First-principles data

Crystal  System  Method  Remark  Quadrupole coupling C_Q of ¹⁷O [MHz]  Field-gradient asymmetry η
amorphous InGaZnO4 (cooled at 3 K/ps)  O atom (bonded to 2 In and 2 Ga; 2.69 Å from the defect) at an O vacancy holding one H (charge -1; as H on metal; the missing O was bonded to 1 In, 1 Ga and 2 Zn; nearest metals Zn at 1.6 Å, Zn at 1.9 Å, Ga at 2.2 Å, In at 2.6 Å and Ga at 3.0 Å)  DFT (r2SCAN)  such values missed their lab check; a learned potential made the glass; metals trap two of the electrons, and in HSE06 such forms are almost never as stable as charge +1  -3.89  0.47